Simulation summary

Si(100)-(2×1):H with H–Si–Si–H dimers, N atom (in C4H12N2Sb; bonded to 2 C and Sb; one of 2 alike) of the adsorbed product of the step Si-H* + Sb(NMe2)3 → Si-Sb(NMe2)2* + HNMe2, adsorbed at an areal density of 0.85/nm² by r2SCAN ΔSCF on r2SCAN+rVV10 geometries (remark: not checked against measurements; the product may have lower forms) => initial-state part of the N 1s shift (relative to N bonded to 2 C and Sb in gaseous Sb(NMe2)3) 0.46 eV
outward H diffusion at PtSi(011) (Si-terminated), axes b < a < c, the most weakly bound atom of an adsorbed layer of 10.1 H atoms/nm² (8 per cell), with the others left on the surface, from its most stable site 2.37 to 4.73 Å deep to that up to 2.37 Å deep, no tunneling by rev-vdW-DF2 + harmonic transition-state theory (remark: not checked against measurements) => base-10 logarithm of the rate constant in s⁻¹ at 200 °C 10.0, base-10 logarithm of the rate constant in s⁻¹ at 300 °C 10.5, base-10 logarithm of the rate constant in s⁻¹ at 400 °C 10.8
(111) face of bare iridium, ordered monolayer of the carboxylic acid C13H10O2 (R-COOH → RCOO* + ½ H2, R = biphenyl-4-yl) by rev-vdW-DF2 (remark: not checked against measurements; a thicker slab probably binds a little more strongly; a small difference, which magnifies errors) => reaction energy ΔEr per molecule inserted into the monolayer (from 3.93 to 4.49 molecules/nm², negative if downhill) -1.5 eV, reaction energy ΔEr per molecule inserted into the monolayer (from 4.49 to 5.24 molecules/nm², negative if downhill) -0.8 eV
a-In–Ga–Zn–O with cation ratio In:Ga:Zn = 10:1:1, O atom (bonded to 3 In and 1 Zn; 2.86 Å from the defect) at an O vacancy (charge +2; the missing O was bonded to 4 In; nearest metals In at 2.1 Å, In at 2.4 Å, In at 2.4 Å, In at 2.7 Å and In at 3.6 Å) by r²SCAN (remark: such values missed their lab check; a learned potential made the glass) => ¹⁷O NMR quadrupolar coupling parameter C_Q 2.75 MHz, asymmetry parameter η of the electric field gradient tensor 0.49
SiH3(NMe2) adsorbed on Ge(100)-(2×1), with one SH and one H on each dimer, and every SH on the same side of the row, adsorbed as the whole molecule, 0.78 per square nanometre by ωB97M-V//r2SCAN+rVV10 (remark: not checked against measurements; at best metastable, as a reacted form is lower in r2SCAN+rVV10) => Ead (negative values indicate attraction to the surface) -0.52 eV
P diffusion along the Σ3 (112)[1-10] symmetric tilt grain boundary in bcc Mo by GGA-PBEsol (remark: the same calculation in r2SCAN missed its lab check) => substitutional P energy relative to the most stable P site there 0.00 eV, energy of the P_Mo–v_Mo pair above the most favourable P configuration there 2.42 eV, relative energy of the P interstitial or interstitialcy, referenced to the most stable P state there 2.05 eV
wurtzite aluminum nitride (space group P6₃mc), aluminum-site germanium next to an aluminum vacancy (Ge_Al–V_Al), charge -1, spin 1/2, about Cs symmetry, nucleus: N with 3 Al at 1.87 Å, with the most spin by r2SCAN on HSE06 geometries => ¹⁴N quadrupole coupling constant e²qQ/h 4.75 MHz, net spin within the atom's Voronoi cell 0.726 electrons
Fe(Hf) substitutional point defect at the 180° domain wall with (010) wall plane in FE orthorhombic Pca2_1 Hf₀.₅Zr₀.₅O₂, wall: locally Pbca with tetragonal pattern reversed and polar layers in register, cation order: alternating planes along c, charge: -1, defect position: (0, 0, 0) in nonpolar parent cell, wall area per defect: 53 Å², wall motion: O crosses cation plane by r2SCAN on r2SCAN+rVV10 geometries (remark: not checked against measurements; uncorrected for its images' field, which can attract the wall) => migration barrier for the domain-wall step through the defect, easier direction 0.801 eV, barrier to the wall stepping through the defect in the less favorable direction 0.846 eV, largest overall uphill energy for the domain wall to get past the defect, easier of the two directions 0.850 eV, overall DW propagation barrier across the defect site (harder direction) 0.854 eV
3C-SiC (space group F-43m), C on Si's site next to a vacancy of Si, in its lowest form at each charge by r²SCAN (remark: the spin is unsure; not checked against measurements) => lowest principal elastic dipole moment at charge -1 and EF = Ev (positive sign: defect expands the lattice) -13.9 eV, middle eigenvalue of the elastic dipole tensor, charge state -1, EF at the valence band maximum (positive for lattice expansion) -11.5 eV, largest principal value of the elastic dipole tensor in charge state -1 with the Fermi level at the VBM (positive for lattice expansion) -5.5 eV
bare Cu(100), surface Cu atom (bonded to 8 Cu, and to Xe of the adsorbate; level with the adsorbate-free surface's top heavy atom) beside reacted XeF2 (split into Xe (on Cu) and 2 × F (on Cu)), coverage 0.99 per nm² by r2SCAN on r2SCAN+rVV10 geometries (remark: other products may be lower) => net Bader charge of the copper atom in the ground state 0.05 e, final-state Bader charge of Cu, including the core-hole charge 0.52 e
amorphous InZnO_x (In/Zn = 5/1), O atom (neighbours Zn at 1.94 Å (which has 4 O), In at 2.10 Å (6 O), In at 2.29 Å (5 O), In at 2.34 Å (5 O)), quenched sample #7, defects: none, rearranged to lower energy, broadening: 1 eV, energy calibration: measured ZnO peak by LAK with a full core hole on r2SCAN geometries (remark: such values missed their lab check; a learned potential made the glass) => oxygen K-edge XAS onset (0.25 Mb cross-section threshold) 531.46 eV, intensity-weighted mean energy of the O K-edge absorption (528–548 eV) 538.12 eV, location of the 1st of 3 maxima in the O K-edge absorption cross-section 533.7 eV, photon energy of O K-edge absorption peak 2 of 3 538.0 eV, energy position of peak 3 of 3 in the O K-edge absorption spectrum 540.3 eV
m-HfO₂(1̄11) surface with mixed hydroxylation, 2.3 bridging and 2.3 terminal OH per nm², reaction O-H* + InMe3 → O-InMe2* + CH4 (first ligand exchange), A = 1.31 nm² per surface cell by r2SCAN+rVV10 (remark: this method missed its lab check on barriers) => activation energy with respect to the adsorbed reactant 0.69 eV, energy of the transition state above the separated reactants -0.74 eV, Eb,rev referenced to the adsorbed products 1.39 eV, effective energy barrier including the desorption step (largest climb from any state to any later state) 0.69 eV
titanium nitride(113) (space group Fm3̄m), unreconstructed, Ti-terminated (111) terraces, 2nd most stable step-edge termination (PBEsol, μ halfway between the elemental limits), lowest-coordinated atom Ti (CN = 3), +0.33 N per period vs. bulk-plus-terrace stoichiometry by r2SCAN+rVV10 on rescaled PBEsol geometries (remark: not checked against measurements; run without spin, though a magnetic state lies lower) => surface energy γ (chemical potentials midway between the pure elements' limits) 3.31 J m-2
non-crystalline InGaZnO₄ carrying 6.9 OH per nm² of surface, Si atom (in C4H11O3Si; bonded to 3 O, and to O of the surface) of the adsorbed product of the step O-Si(OEt)3* + H2O → O-Si(OH)(OEt)2* + EtOH (earlier: Si(OEt)4 binds at O-H and loses OEt as EtOH), adsorbed at an areal density of 0.86/nm² by HSE06 ΔSCF on r2SCAN+rVV10 geometries (remark: its lab check passed, but had no case like this; one small patch, and a learned potential made the glass; the surface is metastable, as it has a lower form; the product may have lower forms) => Si 2p3/2 binding energy (referenced to the vacuum level of the adsorbate-free surface, calibrated to one measured line) 106.49 eV
β-silicon nitride (space group P6₃/m), nitrogen-site oxygen next to the oxygen interstitial (O_N–Oᵢ), 3-fold Si-coordinated N site, mean distance 1.73 Å, total magnetic moment 1 μB for q = 0 and 0 μB for q = -1 by HISS (remark: from an extrapolated curve; such values missed their lab check) => Franck–Condon energy EFC in final charge state 0, from the ground-state geometry of initial charge state -1 1.75 eV, Huang–Rhys S of the final charge state 0 after a vertical transition at the geometry of charge state -1 38
MgO (space group Fm-3m), N on O's site next to N on O's site, charge -1, spin 1/2, about D2h symmetry, nucleus: Mg with 5 O at 2.11 to 2.13 Å and 1 N at 2.12 Å, 2.12 Å from the atom with the most spin, mean of 4 alike by HSE (remark: the isotropic part lacks core polarization) => ²⁵Mg isotropic hyperfine coupling constant -2.92 MHz, axial component b of the ²⁵Mg hyperfine tensor (A∥ = A_iso + 2b) -0.83 MHz